Simulation summary

PBE gives a (10-11)-oriented surface of rhombohedral Mo2N (dimolybdenum nitride) [#166] (7.3 Å film) (remark: doubtful: it includes the strain energy of another functional's geometry) a surface energy of 2.22 J/m².

PBEsol gives a (100)-oriented surface of monoclinic N5Ti2Zr3 [#12] (3.5 Å film) (remark: doubtful: it includes the strain energy of another functional's geometry) a surface energy of 2.15 J/m².

PBE predicts that the (010) surface of Fe3Co2Ni [Cmmm] (5.8 Å film) has a surface energy of 2.32 J/m².

PW91 predicts that a (111)-oriented surface of fluorite-type cobalt disilicide (15.3 Å film) (remark: doubtful: it includes the strain energy of another functional's geometry) has a surface energy of 1.43 J/m².

MACE-MPA-0 (machine-learned potential) gives the (100) surface of Ni2CuSn [Ama2] (4.3 Å film) a surface energy of 1.09 J/m².

PBE gives a (100)-oriented surface of rutile tin dioxide (14.5 Å film) a surface energy of 1.06 J/m².

PBE gives the (010) surface of W2GeSi3 [Amm2] (4.6 Å film) a surface energy of 2.00 J/m².

r2SCAN gives the (100) surface of W5Mo2 [Fmmm] (6.3 Å film) (remark: doubtful: the cells may differ in a second way, such as a distortion that only some of them made, so their differences needn't come from the stated change) a surface energy of 3.94 J/m².